DFT results

According to B3LYP-D4/C-PCM with no outer waters, [B(H2PO4)2(OH)(H2O)](aq) (tetrahedral, singlet, ligand bound by 2 phosphoryl O, protonated at phosphoryl O ×4; ligand, in any protonation state: phosphate) has an O–H bond length of the H with the most positive partial charge of 0.976 angstrom, a ZPVE of 324.9 kJ mol⁻¹ and a CN(B) of 4.
According to B3LYP-D4/C-PCM with no outer waters, aqueous [Ta(C9H6NO)(OH)4] (distorted octahedral, singlet, ligand bound by 1 phenolic O and 1 ring N; ligand, in any protonation state: 8-hydroxyquinolinate) has an O–H bond length of the H with the most positive partial charge of 0.969 angstrom, a ZPVE of 474.9 kJ mol⁻¹ and a CN(Ta) of 6.
According to B3LYP-D4/C-PCM with no outer waters, the aqueous [Mn(C2O4)(H2O)4]⁺ ion (octahedral, quintet, ligand bound by 2 carboxyl O; ligand, in any protonation state: oxalate) has an O–H bond length of the H with the most positive partial charge of 0.974 angstrom, a ZPVE of 327.6 kJ mol⁻¹ and a CN(Mn) of 6.
According to B3LYP-D4/C-PCM with no outer waters, the aqueous [Sc(H2PO4)2(H2O)4]⁺ ion (octahedral, singlet, ligand bound by 2 phosphoryl O, protonated at phosphoryl O ×4; ligand, in any protonation state: phosphate) has an O–H bond length of the H with the most positive partial charge of 0.972 angstrom, a ZPVE of 455.4 kJ mol⁻¹ and a CN(Sc) of 6.